Computed values

Te<sub>Pt</sub><sup>0</sup> (site 4 of 4) in Pt<sub>2</sub>Se<sub>3</sub>Te (space group P3m1) (vs. pure elements, 36 atoms/cell) was studied in rVV10, where its formation energy equals 1.38 eV.
Within HSE06, V<sub>Se</sub><sup>0</sup> in lutetium oxyselenide (space group P6<sub>3</sub>/mmc) (vs. pure elements, 30 atoms/cell) (remark: doubtful: it includes the strain energy of another functional's geometry) is found to have a formation energy of 4.53 eV.
O<sub>i</sub><sup>0</sup> in V<sub>4</sub>PdS<sub>8</sub> (space group I-4m2) (vs. pure elements, 26 atoms/cell) was studied in r2SCAN, where its formation energy equals -2.42 eV.
Within AM05, V<sub>Mn</sub><sup>0</sup> in CsLiMnTe<sub>2</sub> (space group I-4m2) (vs. pure elements, 45 atoms/cell) (remark: not the ground state; doubtful: it includes the strain energy of another functional's geometry) is found to have a formation energy of 0.58 eV.
Within HSE06, V<sub>Co</sub><sup>0</sup> (8-fold site) in TaCo<sub>6</sub>Al<sub>5</sub> (space group Cmmm) (vs. pure elements, 36 atoms/cell) (remark: doubtful: it includes the strain energy of another functional's geometry) is found to have a formation energy of 1.54 eV.
Within r²SCAN-L, V<sub>Al</sub><sup>0</sup> in Mg<sub>2</sub>CoAl<sub>3</sub> (space group P6<sub>3</sub>/mmc) (vs. pure elements, 36 atoms/cell) (remark: doubtful: it includes the strain energy of another functional's geometry) is found to have a formation energy of 1.16 eV.
V<sub>Bi</sub><sup>0</sup> in Bi<sub>2</sub>AsSe (space group R-3m) (vs. pure elements, 28 atoms/cell) was studied in LDA, where its formation energy equals -0.02 eV.
Within r²SCAN+D3(BJ), V<sub>Zr</sub><sup>0</sup> (site 2 of 3) in Zr<sub>3</sub>S<sub>4</sub>Te<sub>2</sub> (space group P3m1) (vs. pure elements, 36 atoms/cell) (remark: doubtful: the cell, or its vacuum, may be too small for this result) is found to have a formation energy of 5.35 eV.
Within rMS-RPBEl, V<sub>Y</sub><sup>0</sup> in Mg<sub>2</sub>YPd<sub>4</sub>Sn (space group R-3m) (vs. pure elements, 32 atoms/cell) (remark: doubtful: it includes the strain energy of another functional's geometry) is found to have a formation energy of 3.03 eV.
Within LDA, H<sub>i</sub><sup>0</sup> in Hf<sub>3</sub>Rh<sub>2</sub>Al<sub>3</sub> (space group P-62m) (vs. pure elements, 24 atoms/cell) (remark: doubtful: it includes the strain energy of another functional's geometry) is found to have a formation energy of -0.46 eV.
V<sub>O</sub><sup>0</sup> in Sr<sub>2</sub>OsO<sub>6</sub> (space group P-3) (vs. pure elements, 27 atoms/cell) was studied in MACE-MPA-0 (machine-learned potential), where its formation energy equals 1.10 eV.
Te<sub>Ir</sub><sup>0</sup> in La<sub>7</sub>Ir<sub>2</sub>Te<sub>2</sub> (space group Imm2) (vs. pure elements, 33 atoms/cell) was studied in mBEEF (remark: doubtful: it includes the strain energy of another functional's geometry), where its formation energy equals -1.13 eV.
A neutral Zr vacancy (14-fold site) in Zr3InC (space group C2/m) (30-atom cell, from the pure elements) was studied in HSE06 (remark: doubtful: it includes the strain energy of another functional's geometry), where its formation energy equals 2.89 eV.
A neutral Ba vacancy in BaAgIn6 (space group P4/mmm) (32-atom cell, from the pure elements) was studied in HSE06 (remark: doubtful: it includes the strain energy of another functional's geometry), where its formation energy equals 3.11 eV.
V<sub>Cu</sub><sup>0</sup> (14-fold site) in MgCu<sub>5</sub>Ga<sub>2</sub> (space group P4/mmm) (vs. pure elements, 32 atoms/cell) was studied in r²SCAN+D3(BJ) (remark: doubtful: it includes the strain energy of another functional's geometry), where its formation energy equals 0.54 eV.
V<sub>Ru</sub><sup>0</sup> in Ru<sub>2</sub>NiB<sub>2</sub> (space group P4/mbm) (vs. pure elements, 40 atoms/cell) was studied in SG4 (remark: doubtful: it includes the strain energy of another functional's geometry), where its formation energy equals 1.96 eV.
V<sub>Al</sub><sup>0</sup> (next to 6 Al, 6 Cu and 2 Ni) in NiCu<sub>5</sub>Al<sub>6</sub> (space group Cmmm) (vs. pure elements, 36 atoms/cell) was studied in N12, where its formation energy equals 0.97 eV.
A neutral Ge vacancy (site 6 of 6) in SnGe6Si (space group Cm) (32-atom cell, from the pure elements) was studied in PET-MAD-S 1.6 (machine-learned potential), where its formation energy equals 2.77 eV.
Ga<sub>Mg</sub><sup>0</sup> (12-fold site) in Mg<sub>3</sub>ZnGa<sub>4</sub> (space group P-1) (vs. pure elements, 32 atoms/cell) was studied in r2SCAN, where its formation energy equals 0.15 eV.
Al<sub>Pt</sub><sup>0</sup> in CoPt<sub>2</sub>Al<sub>4</sub> (space group R-3m) (vs. pure elements, 28 atoms/cell) was studied in r2SCAN, where its formation energy equals 3.63 eV.
V<sub>Sc</sub><sup>0</sup> (site 4 of 4) in Sc<sub>7</sub>AlN<sub>8</sub> (space group Pmmm) (vs. pure elements, 32 atoms/cell) was studied in OFR2 (remark: doubtful: it includes the strain energy of another functional's geometry), where its formation energy equals 9.28 eV.
Pb<sub>i</sub><sup>0</sup> in Cs<sub>2</sub>PbF<sub>6</sub> (space group P-3m1) (vs. pure elements, 27 atoms/cell) was studied in MACE-MPA-0 (machine-learned potential), where its formation energy equals -1.62 eV.
H<sub>i</sub><sup>0</sup> in Ta<sub>5</sub>TiC<sub>5</sub>Si (space group Cm) (vs. pure elements, 36 atoms/cell) was studied in HSE06 (remark: doubtful: it includes the strain energy of another functional's geometry), where its formation energy equals 0.43 eV.
Al<sub>W</sub><sup>0</sup> (14-fold site) in Nb<sub>5</sub>W<sub>4</sub>Al (space group P4/mmm) (vs. pure elements, 40 atoms/cell) was studied in HSE06 (remark: doubtful: it includes the strain energy of another functional's geometry), where its formation energy equals -0.16 eV.
V<sub>Fr</sub><sup>0</sup> (12-fold site) in Fr<sub>3</sub>IrF<sub>6</sub> (space group Fm-3m) (vs. pure elements, 40 atoms/cell) was studied in r2SCAN, where its formation energy equals 2.89 eV.
Mo<sub>Nb</sub><sup>0</sup> in NbMo<sub>4</sub>Pt<sub>2</sub>Cu (space group P-4m2) (vs. pure elements, 32 atoms/cell) was studied in HSE06 (remark: doubtful: it includes the strain energy of another functional's geometry), where its formation energy equals 1.03 eV.
A neutral Sc vacancy (site 2 of 3) in ScAlN2 (space group P2/m) (32-atom cell, from the pure elements) was studied in r²SCAN-L (remark: doubtful: it includes the strain energy of another functional's geometry), where its formation energy equals 8.92 eV.
Within PBEsol, Li<sub>i</sub><sup>0</sup> in oxide argyrodite Li<sub>6</sub>PO<sub>5</sub>Br (vs. pure elements, 52 atoms/cell) is found to have a formation energy of 2.97 eV.
Within rev-vdW-DF2, C<sub>Ge</sub><sup>0</sup> (site 3 of 6) in Ge<sub>6</sub>Si<sub>5</sub>C<sub>3</sub> (space group Cm) (vs. pure elements, 28 atoms/cell) (remark: doubtful: it includes the strain energy of another functional's geometry) is found to have a formation energy of 1.05 eV.
Within r²SCAN+D3(BJ), Se<sub>S</sub><sup>0</sup> in BaLaCuS<sub>2</sub>Se (space group Cmcm) (vs. pure elements, 36 atoms/cell) is found to have a formation energy of 0.34 eV.
Within r²SCAN+SOC, V<sub>Ir</sub><sup>0</sup> in Sc<sub>3</sub>Ir<sub>2</sub>Cu (space group Cmmm) (vs. pure elements, 24 atoms/cell) (remark: doubtful: it includes the strain energy of another functional's geometry) is found to have a formation energy of 2.23 eV.
Within SevenNet-l3i5 (machine-learned potential), V<sub>Ni</sub><sup>0</sup> in Ni<sub>2</sub>ZnAl<sub>2</sub> (space group P-3m1) (vs. pure elements, 30 atoms/cell) is found to have a formation energy of 1.26 eV.